Computed values

Q: What does DFT-PBE give for InAlO3 (R32)?
A: The formation energy per atom is -2.16 eV per atom.

Q: What does r2SCAN+SOC give for Rb₂LiAu₃ (P-3m1)?
A: The formation energy per atom is -0.31 eV per atom.